DFT results

formula	symmetry	case	functional	remark	result
gas-phase dissociative ionization e⁻ + TeCl(OiPr) → Te(OiPr)⁺ + Cl + 2 e⁻	-	-	r2SCAN-D4//ωB97X-D3(BJ)	not checked against measurements	thermochemical threshold Eth(0 K) 10.68 eV
amorphous InGaO_x (In/Ga = 1/5)	-	Ga atom (bonded to 4 O at 1.79 to 1.91 Å), quenched structure 1, no defects	HSE06 on r2SCAN geometries	such values missed their lab check; a learned potential made the glass	⁷¹Ga quadrupole coupling constant (C_Q) 23.9 MHz
OH-terminated amorphous SiO2 (4.1 OH nm⁻²)	-	reaction O-H* + MoF6 → O-MoF5* + HF at a full inhibitor layer of ethanol (bound by EtOH + OH* → C2H5O* + H2O; 3.4 per nm²), supercell area of 1.45 nm²	optB88-vdW//r2SCAN+rVV10	not checked against measurements; one patch of a glass that a learned potential made; the slab has a lower form	energy of the transition state with respect to the separated reactants 1.10 eV; ETS − EIS, with the adsorbed state as initial state (IS) 1.61 eV; reaction energy before product desorption, relative to the separated reactants 0.11 eV; ΔE_rxn (separated reactants → separated products) 0.45 eV
reaction Ru(cymene)(chd)* → Ru(cyclo[C(C(CH3)2)CHCHC(CH3)CHCH])(chd)* + H* on Ru(0001) precovered with 0.6 cymene per nm²	-	1.59 nm² cell, chd: 1,3-cyclohexadiene, cymene: p-cymene	harmonic transition-state theory on r2SCAN+rVV10//rev-vdW-DF2	the same calculation in rev-vdW-DF2 missed its lab check on clean surfaces' barriers; any barrier to entering the layer is left out; may be too fast, as any rise to the separated fragments isn't counted	log10 of the unblocked reaction probability per gas-surface encounter at 300 °C (no blocking by the layer) 0.0
near-interface C dangling bond with three Si neighbours in SiO2 on the polar 4H-SiC surfaces	-	0.8 Å into the 4H-SiC from interface 2, the C face, (000-1), of 4H-SiC against SiO2, total charge 0, reaction: C-H + H2O → C-OH + H2	r2SCAN + transition-state theory with a kT/h prefactor	one path at one site in one model; not checked against measurements	log10(k_forward [s⁻¹]), ZPE included, at 125 °C -37.8; log10(k_forward [s⁻¹]), ZPE included, at 400 °C -16.9; zero-point-corrected log10 of the reverse reaction rate in s⁻¹ at 125 °C -10.8; zero-point-corrected log10 of the reverse reaction rate in s⁻¹ at 400 °C -0.9
monoclinic Ga2O3	-	arsenic atom occupying a gallium lattice site, octahedrally coordinated Ga site, q = +2	r2SCAN	-	smallest eigenvalue of the on-site force-constant matrix of As 28.5 eV/Å²; middle eigenvalue of the on-site force-constant matrix of As 32.5 eV/Å²; on-site force constant of As along the stiffest direction 34.5 eV/Å²
Ir(111), with a quarter layer of O in fcc hollows (2×2)	-	B atom (bonded to 3 F, and to O of the surface) of intact adsorbed BF3, coverage 0.98 per nm²	PBEsol ΔSCF on r2SCAN+rVV10 geometries	its lab check passed, but had no case like this; a bond of the surface opens	B 1s core-electron binding energy (CEBE) from EF on a scale anchored to one measured line 192.40 eV
gas-phase dissociation HMe-amd → Me-amd + H	-	parent molecule: N,N'-dimethylacetamidine	PBE0-D3(BJ)//ωB97X-D3(BJ)	not checked against measurements	bond dissociation energy D_0 3.88 eV
pair of neutral B and Ir atoms in vacuum	-	energies in the center-of-mass system, collision at zero impact parameter, lowest state found	scalar-relativistic Hartree-Fock	not checked against measurements	minimum interatomic separation R_min in a collision at 1000 eV 0.4211 Å; minimum interatomic separation R_min in a collision at 3000 eV 0.2755 Å
glassy InGaZnO4	-	In atom (bonded to 5 O; 3.52 Å from the defect) at an O vacancy holding one H (charge +1; as H on metal; the missing O was bonded to 1 In, 1 Ga and 1 Zn; nearest metals In at 1.9 Å, Ga at 2.3 Å, Zn at 2.4 Å, In at 2.8 Å and In at 3.4 Å)	r2SCAN	such values missed their lab check, which had only other elements; a learned potential made the glass	¹¹⁵In quadrupolar coupling constant C_Q -173 MHz; ηQ 0.59
substrate-free Hf0.5Zr0.5O2 film with a thickness of 6 cation layers, cut parallel to the (100) plane of the polar Pca21 crystal	-	polarization along the c axis, alternating Hf/Zr layers, coverage of 2 NH3 per 26 Å² on each surface	r2SCAN on r2SCAN+rVV10 geometries	not checked against measurements; sensitive to the arrangement of H	vacuum level difference between the polar faces (positive minus negative) -0.71 eV
OH-terminated amorphous HfO2 (6.7 OH nm⁻²)	-	inhibitor layer of hexafluoroacetylacetone (enol) (bound by Hhfac + OH* → C5HO2F6* + H2O), inhibitor coverage 0.8 nm⁻² (molecules), 1.19 nm² cell	r2SCAN+rVV10	one patch of a glass that a learned potential made	mean interatomic distance of the O-Hf bonds to the surface 2.26 Å; average Bader charge on each molecule's largest adsorbed fragment -0.82 e; difference in cell dipole moment, inhibited minus uninhibited surface (positive if its positive end points outward) -0.09 e Å
amorphous InGaO_x (In/Ga = 3/1)	-	metal with a share of the trapped electrons at an O vacancy (charge 0)	HSE06 ΔSCF on r2SCAN geometries	not checked against measurements; a learned potential made the glass; some sites may ionize in a larger cell; some sites aren't minima in HSE06; some sites include a lasting rearrangement of the glass	average In 3d chemical shift at 16 indium sites from the mean indium binding energy in the defect-free film -0.41 eV; lowest shift in In 3d core-electron binding energy (ΔCEBE) among 16 indium sites, measured from the indium mean in the defect-free film -0.61 eV; In 3d BE shift vs. the defect-free film's In mean (highest of 16 sites occupied by In) -0.14 eV; site-to-site variation (1σ) in the In 3d core-level shift across the 16 sites where the atom in question is In 0.13 eV; mean In 3d core-level binding-energy shift over the 3 sites bonded to 3 O (relative to the In mean in the defect-free film) -0.51 eV; mean In 3d core-level binding-energy shift over the 8 sites bonded to 4 O (relative to the In mean in the defect-free film) -0.41 eV
H⁺ fragment ion production via e⁻ + RuH2 → RuH + H⁺ + 2e⁻ in the gas phase	-	-	CCSD(T)//ωB97X-D3(BJ)	not checked against measurements	thermochemical threshold Eth(0 K) 16.22 eV
the gas-phase dissociative electron attachment e⁻ + SiMe3(OtBu) → SiMe2(OtBu)⁻ + CH3	-	-	ωB97M-V//ωB97X-D3(BJ)	not checked against measurements	thermochemical threshold Eth(0 K) 2.99 eV
amorphous In-Zn-O (In:Zn = 5:1) containing one interstitial N2 molecule	-	charge: 0, species: N2 molecule, metal–N bonds: none	r2SCAN	a learned potential made the glass	N–N bond length 1.097 Å; highest defect-mode frequency in the harmonic, fixed-host approximation 2354 cm^-1; Bader charge averaged over those N atoms -0.07 e
dissociative electron attachment to gas-phase TaCl3Br2 yielding Cl⁻ and TaCl2Br2	-	-	B2GP-PLYP-D3(BJ)//ωB97X-D3(BJ)	not checked against measurements	thermochemical threshold Eth(0 K) 0.19 eV
tetragonal perovskite BaTiO3	-	ruthenium atom occupying a barium lattice site	DD-RSH-CAM	the perfect host is probably unstable at 0 K; a charge may not be stable; a further charge may be stable	lower end of the stable charge-state range -2 e
interfacial Ag in the Ru(0001)/β-Si3N4(0001) coincidence-lattice supercell	-	interfacial solute density of one atom per 1.58 nm², 25:3 surface cells in coincidence at 30°, Si3N4 side strained by 2.6% and 2.6%	r2SCAN	not checked against measurements; an idealized interface, with no sites tried inside the Si3N4; may not be fully relaxed	E_seg^FS, solute from a bulk substitutional site in Ru to the Ru fracture surface (negative = binding) -1.92 eV
HfF4 (bulk)	C2/c	etch reaction HfF4(s) + CF3COOH(g) → HfF3(CF3COO)(g) + HF(g)	r2SCAN+rVV10	-	overall reaction energy per atom removed 2.96 eV
baddeleyite (ZrO2)	-	antimony atom occupying a zirconium lattice site, charge +1, atom: Zr with 7 O at 2.04 to 2.26 Å, 3.9 Å from the defect	r2SCAN ΔSCF	such values missed their lab check, which had only other elements	Zr 3d core-level shift (CLS) referenced to the ideal bulk crystal 0.33 eV; initial-state component of the zirconium 3d XPS chemical shift, referenced to the defect-free host 0.35 eV; ΔEB(Zr 3d) due to final-state effects (vs. the pristine host) -0.02 eV
surface step SiCl3OH(ads) → SiCl3(ads) + OH(ads) on CsCl-structured RuSi(110) with mixed Ru/Si termination	-	-	rev-vdW-DF2	not checked against measurements	ΔE of reaction with adsorbates at infinite separation -0.43 eV
1L-MoS2 after adsorption of 11.5 F/nm²	-	cell area 1.40 nm²	HSE06//r2SCAN+rVV10	a rebuilt layer, which a real surface needn't reach; its electronic state is in doubt	surface-modification-induced change in vacuum level relative to the electrostatic potential at the slab center 0.38 eV
wurtzite-type AlN with boron on 16.7% of the cation sites, filling adjoining basal planes sequentially	-	Al40B8N48 supercell, zero stress	HSE06	not checked against measurements	a-axis length 3.079 Å; c 4.813 Å